Computed values

Within PET-OMat-S (machine-learned potential), GaAlN2 [P3m1] (+0.8% biaxial strain in the (0001) plane) is found to have a strain energy Es of 1.914 meV atom⁻¹ and a mean biaxial stress (tension positive) of 3.323 GPa.

Within PET-MAD-S 1.6+D3(BJ) (machine-learned potential), Mo2S3Se [P3m1] (+2.4% uniaxial strain along [11-20]) is found to have a strain energy Es of 6.093 meV atom⁻¹ and a stress along the uniaxial loading direction (positive for tension) of 4.399 GPa.

Within SevenNet-l3i5 (machine-learned potential), W2MoTaN4 [P3m1] (-3.6% uniaxial strain along [1-100]) is found to have a strain energy Es of 13.14 meV atom⁻¹ and a stress along the uniaxial loading direction (positive for tension) of -11.41 GPa.

Within LDA, CuPt-ordered InGaP2 (-2% biaxial strain in the (0001) plane) is found to have a strain energy Es of 9.157 meV atom⁻¹ and a mean biaxial stress (tension positive) of -3.444 GPa.

Within MACE-MPA-0 (machine-learned potential), ZrTi3Si4 [Pm] (-1% uniaxial strain along [010]) is found to have a strain energy Es of 0.984 meV atom⁻¹ and a stress along the uniaxial loading direction (positive for tension) of -2.010 GPa.

Within MACE-MPA-0 (machine-learned potential), LaNdCuO4 [I4mm] (-2.4% uniaxial strain along [110], other dimensions held) is found to have a strain energy Es of 7.256 meV atom⁻¹ and a stress along the uniaxial loading direction (positive for tension) of -6.883 GPa.

Ce2CoAgIn [Pmc21] (-2% biaxial strain in the (100) plane) was studied in MACE-MPA-0 (machine-learned potential), where its strain energy Es equals 4.378 meV atom⁻¹ and its mean biaxial stress (tension positive) equals -1.510 GPa.

Within BLYP, InGaAsSb [Pmm2] (-0.75% uniaxial strain along [010]) is found to have a strain energy Es of 0.384 meV atom⁻¹ and a stress along the uniaxial loading direction (positive for tension) of -0.514 GPa.